HSE12s run on rock-salt InAs in Fm-3m, neutral In vacancy, 32-atom cell finished: density of electronic states g(E) within roughly 0.4 eV on either side of the Fermi level = 0.492 states/eV per atom
PBEsol run on Rh3CuGa4(100) surface in I4/mmm, 4.0 Å film finished: density of electronic states g(E) within roughly 0.2 eV on either side of the Fermi level = 0.561 states/eV per atom
HSE12s run on ZrV2Ga4(101) surface in I4/mmm, 8.0 Å film (remark: doubtful: it includes the strain energy of another functional's geometry) finished: surface energy = 1.66 J m⁻²
PET-OMAD-S (machine-learned potential) run on MoSiC2 in P-4m2, neutral C vacancy, 32-atom cell, from the pure elements finished: ΔE_f = 0.63 eV
r²SCAN+SOC run on ZrB12 in Fm-3m, (001) surface, 3.7 Å film finished: workfunction = 6.06 eV
rVV10 run on BiSb3Te3 in C2/m, Cl dopant on a Te site (next to 3 Bi and 3 Sb), 1 in 18 (remark: doubtful) finished: substitution energy E_sub = -0.82 eV
r2SCAN run on Ba3In2Ge2 in Immm finished: a = 4.514 Å, b-axis length = 5.176 Å, length of lattice vector c = 20.76 Å, crystal density = 5.388 g/cm3, ⟨d_NN⟩ = 3.109 Å, average distance from In to its 3 nearest neighbors = 2.764 Å
HISS run on Ta5W4Zn, film with its surfaces parallel to the (101) planes, about 13 Å thick ({510} on the underlying cubic axes) finished: calculated energy gap = 0.00 eV
PBEsol run on InGaAlP3 in Cc finished: lowest optical phonon frequency at Γ (imaginary shown as negative) = 64.59 cm^-1
r²SCAN+D3(BJ) run on HfSn2S6 in P-31m, sheet, 2 layers finished: calculated minimum direct band gap = 1.355 eV
r2SCAN run on In3Ga2N5 in Imm2, neutral In on the Ga site, 30-atom cell finished: calculated width of the largest electronic gap close to E_F = 0.419 eV, calculated energy gap between occupied and unoccupied states = 0.419 eV
r2SCAN run on Cd2SiO4(001) surface in Fddd, 5.9 Å film finished: surface energy = 0.93 J m⁻²
MACE-MPA-0 (machine-learned potential) run on TiAlCoCu2 in Cmcm finished: incompressibility = 154 GPa
WC run on Sr2ZrMnO6 in Fm-3m (remark: not the ground state) finished: magnetic moment per atom = 0.30 μB/atom
SOGGA run on MnFe2Ni3 in C2/m finished: magnetic moment per atom = 1.74 μB/atom
PBEsol run on V2Al3 in C2/m finished: volume per atom = 14.3 Å³/atom